First-principles data

Crystal; Space group; System; Method; Result
GeH3SBr3; Pc; -; r2SCAN+rVV10; "hole effective mass at 16° from the a axis 0.17 m_e; effective hole mass along a direction tilted 16° from the normal to the a–b plane 0.22 m_e; hole effective mass along b 0.29 m_e"
Ag2BO2F; Cmcm, #63; -; r²SCAN; "theoretical slope of the minimum direct gap vs. ln(V/V0) -5.62 eV; modulus of hydrostatic compression 10.5 GPa"
VSn2; I4/mcm, #140; -; r²SCAN; DOS(EF) (with SOC) 0.32 per eV per atom
MnRh2Al3; P4/mmm, #123; -; r²SCAN; mean imaginary dielectric constant ε₂ due to interband transitions at wavelengths of 800 to 2500 nm 26
Sc5HfZr2; Pbam, #55; -; r²SCAN; "number of 3d electrons per scandium atom in filled states 1.8; Sc 3d-band center vs. EF (occupied states) -0.97 eV; number of 5d electrons per hafnium atom in filled states 3.2; Hf 5d-band center vs. EF (occupied states) -1.15 eV; number of 4d electrons per zirconium atom in filled states 3.3; Zr 4d-band center vs. EF (occupied states) -1.02 eV"
Rb2NaLi2ReO6; C2/m; -; r²SCAN; enthalpy of formation -1.92 eV atom⁻¹
Na2Lu3(TeO3)4I3; P2/c, #13; -; r²SCAN; conduction-band effective mass 1.50 m_e
TiMo2Sn; Ama2, #40; -; r²SCAN; "elastic stiffness C44 118 GPa; elastic stiffness C55 72.7 GPa; elastic stiffness C66 77.0 GPa"
ScVO2Br2; Pmm2, #25; -; HSE; size of the largest magnetic moment inside any vanadium atomic sphere 1.56 Bohr magnetons
K2NaPaBr8; P2/m, #10; -; r2SCAN+rVV10; enthalpy of formation -1.68 eV atom⁻¹
Ba2Mn3Bi2O2; I4/mmm; -; r²SCAN; "Ba 5d projected DOS at the Fermi level (states/eV per Ba atom) 0.064; Mn 3d projected DOS at the Fermi level (states/eV per Mn atom) 0.16; Bi 6s projected DOS at the Fermi level (states/eV per Bi atom) 0.003; Bi 6p projected DOS at the Fermi level (states/eV per Bi atom) 0.004; O 2p projected DOS at the Fermi level (states/eV per O atom) 0.031"
La3YAs4; Cmmm, #65; -; r2SCAN+rVV10; "CIELAB lightness 64; color coordinate a* 3; b* -1; chroma C* 3"
IrTe6Br3; R-3c; -; r2SCAN+rVV10; "basal-plane hole effective mass 0.97 m_e; mh* (∥ c) 1.2 m_e"
ScFePH; P4/nmm, #129; 57Fe Mössbauer resonance; r²SCAN; "isomer shift (IS) at the Fe site relative to α-Fe 0.33 mm/s; electric quadrupole splitting at the iron nucleus 0.44 mm/s; main component Vzz of the EFG tensor at Fe 2.67 ×10²¹ V/m²; electric field gradient asymmetry η at the iron nucleus 0.00; m_spin(Fe, atomic sphere) 2.71 Bohr magnetons"
Ba2Pt6SiP; R-3m, #166; -; r²SCAN; "real part of the dielectric function at 633 nm 5.9; Im(ε) at 633 nm 16"
MnP4O11; P21/c, #14; -; r2SCAN+U; magnetic moment on the manganese atom 4.28 Bohr magnetons